With DFT-r2SCAN, we obtain for orthorhombic NiSn<sub>8</sub>Sb (space group #21) (remark: doubtful) a N(E) within ~0.2 eV of E<sub>F</sub> of 0.498 states/eV per atom.
With LAK, we obtain for orthorhombic W<sub>2</sub>O<sub>3</sub>Te<sub>3</sub> (space group #35) (at 4 GPa) (remark: doubtful) a N(E) within ~0.2 eV of E<sub>F</sub> of 0.103 states/eV per atom.
With DFT (LDA), we obtain for WRuN (space group P4/nmm) (+2.4% uniaxial strain along [100]) a N(E) within ~0.2 eV of E<sub>F</sub> of 0.706 states/eV per atom.
With DFT-PBE, we obtain for W a N(E) within ~0.2 eV of E<sub>F</sub> of 0.448 states/eV per atom, an average band velocity magnitude at E<sub>F</sub> of 7.874 10⁵ m/s, an isotropic shear modulus μ (Hill approximation) of 153.1 GPa, an E<sub>VRH</sub> of 393.6 GPa, an elastic stiffness coefficient c<sub>11</sub> of 524.1 GPa and an elastic stiffness coefficient c<sub>12</sub> of 197.5 GPa. Experiment gives W (Im-3m) a shear modulus of 161 GPa (bcc), a Young's modulus of 410 GPa (bcc), a C11 of 533 GPa (bcc) and a C12 of 198 GPa (bcc).
Calculations on tetragonal MnFeCo (space group #107) (-2% uniaxial strain along [110]) with BLYP (remark: doubtful) yield a N(E) within ~0.2 eV of E<sub>F</sub> of 1.603 states/eV per atom, an average band velocity magnitude at E<sub>F</sub> of 2.399 10⁵ m/s, a spin polarisation of the electronic states near the Fermi level of -30.45 %, a largest local magnetic moment (spin contribution) of 1.989 μ_B, an E<sub>strained</sub> − E<sub>unstrained</sub> of 1.666 meV atom⁻¹ and a tension-positive uniaxial stress of -2.386 GPa.
With DFT-PBEsol, we obtain for tetragonal BaFe<sub>2</sub>PAs (space group #107) (+2.4% uniaxial strain along [110]) a N(E) within ~0.2 eV of E<sub>F</sub> of 0.545 states/eV per atom, an E<sub>strained</sub> − E<sub>unstrained</sub> of 5.055 meV atom⁻¹ and a tension-positive uniaxial stress of 3.794 GPa.
With DFT-r2SCAN, we obtain for tetragonal Sr<sub>2</sub>FeVO<sub>6</sub> (space group #123) a N(E) within ~0.2 eV of E<sub>F</sub> of 0.206 states/eV per atom, a spin polarisation of the electronic states near the Fermi level of -14.45 % and a largest local magnetic moment (spin contribution) of 3.516 μ_B.
Calculations on tetragonal SnGe<sub>3</sub> (space group #115) with PW91 yield a N(E) within ~0.2 eV of E<sub>F</sub> of 0.071 states/eV per atom.